First-principles data

VASP (PBEsol) predicts that magnesium-doped GaN with a dopant concentration of 10^15 cm⁻³, annealed at 1400 °C after growth at 1400 °C, an anion share of 1 and a hydrogen partial pressure of 10^0 bar (remark: hydrogen from H2 or its compound with the anion, whichever gives it the lower chemical potential) has an acceptor level of 0.218 eV.

VASP (PBEsol with hybrid band edges) gives CuScO2 grown in a hydrogen ambient (10^−0.5 bar, 1100 °C, anion share 1, Cu share 0.5) with Mg at a doping level of 10^19.6 cm⁻³ and given a post-growth anneal at 550 °C (remark: hydrogen from H2 or its compound with the anion, whichever gives it the lower chemical potential) an acceptor level of 0.256 eV.

HSE (25% exact exchange in Si, 33% in Ge) gives 900 °C-grown Si_(1−x)Ge_x:B (x = 7%, B concentration 10^18.55 cm⁻³) an acceptor level of 0.0269 eV.

VASP (PBEsol with hybrid band edges) predicts that lithium-doped ZnO with a dopant concentration of 10^18 cm⁻³, grown at 700 °C with anion share 0.8 and a hydrogen partial pressure of 10^0 bar (remark: hydrogen from H2 or its compound with the anion, whichever gives it the lower chemical potential) has an acceptor level of 0.400 eV.

VASP (PBEsol with hybrid band edges) predicts that CuGaS2:Zn (50% CuGaSe2, [Zn] = 10^15 cm⁻³, growth temperature 850 °C, anion share 1, Cu share 1) has an acceptor level of 0.115 eV and a supersaturation of -1.51 eV.

HSE06 defect energies with charge correction predicts that 3C-SiC grown at T = 1600 °C with anion share 1 and doped with Al to a concentration of 10^19.2 cm^-3 has an acceptor level of 0.0999 eV.

Our DFT code (r2SCAN) predicts that CuGaSe2 containing 10^16 Be atoms/cm³, grown at 950 °C, anion richness 0.62 (0 = anion-poor, 1 = anion-rich) and copper share 1 has an acceptor level of 0.0408 eV and a supersaturation of -1.30 eV.

VASP (PBEsol) gives Mg-doped AlN (10^16 cm⁻³) grown at 1100 °C with an anion share of 1 an acceptor level of 0.253 eV.